{"compound": "C6O10N10F2", "space_group": "P21/c", "method": "r2SCAN+rVV10", "enthalpy of formation [eV atom⁻¹]": -0.03}
{"compound": "Gd₂W₂O₉", "space_group": "Cmcm", "method": "r2SCAN shifted to the HSE06 gap", "a-axis refractive index at 589 nm": 2.38, "nb(589 nm)": 2.29, "n (E ∥ c, λ = 589 nm)": 2.34}
{"compound": "MoFeNi", "space_group": "C2/m", "method": "r²SCAN", "stiffness matrix element C46 [GPa]": -36.4}
{"compound": "Mo₂CrB₂", "space_group": "Immm", "method": "r²SCAN", "mean Bader atomic volume of molybdenum [Å³]": 12.9, "mean Bader atomic volume of chromium [Å³]": 9.4, "mean Bader atomic volume of boron [Å³]": 8.7}
{"compound": "KAgRhF6", "space_group": "P312", "method": "r²SCAN", "average volume per atom [Å3/atom]": 17.3}
{"compound": "H-type La2Si2O7", "space_group": "P-1", "method": "r²SCAN", "dE_g/dP [meV/GPa]": 35.3, "computed dE_g/d ln V [eV]": -4.35, "bulk modulus (K) [GPa]": 123}
{"compound": "TlMgGaF₆", "space_group": "Imma", "method": "r2SCAN shifted to the HSE06 gap with spin–orbit coupling", "direct absorption onset at α = 1 μm⁻¹ [eV]": 6.37, "computed optical absorption onset relative to Eg [eV]": 0.02, "direct absorption onset at α = 10 μm⁻¹ [eV]": 6.37, "linear absorption coefficient (direct transitions, 589 nm) [per μm]": 0.00, "ideal solar cell efficiency η (thickness L = 0.5 μm, direct absorption) [%]": 0.0}
{"compound": "MnPtGa", "space_group": "P6̄2m", "method": "r²SCAN", "average Mn Bader charge [e]": 0.90, "average Pt Bader charge [e]": -1.32, "average Ga Bader charge [e]": 0.42}
{"compound": "SrCu₆Ge₂", "space_group": "P4/mmm", "method": "r²SCAN", "Cu–Ge nearest-neighbor distance [Å]": 2.45, "distance between nearest copper atoms [Å]": 2.49, "Sr–Ge nearest-neighbor distance [Å]": 3.25}
{"compound": "Li₂MnCr₂Ti₂(PO₄)₆", "space_group": "P1̄", "method": "r2SCAN+U", "computed Eg^dir [eV]": 2.84}
{"compound": "Sc₅Mg₄Al", "space_group": "P4/mmm", "method": "r²SCAN", "lightness (L*)": 80, "a* (CIELAB colour)": 0.00, "color parameter b*": 0.00, "C*": 0.00}
{"compound": "BaPtSb₂", "space_group": "Cmcm", "method": "r2SCAN+rVV10", "N(EF) including spin-orbit coupling [per eV per atom]": 0.33}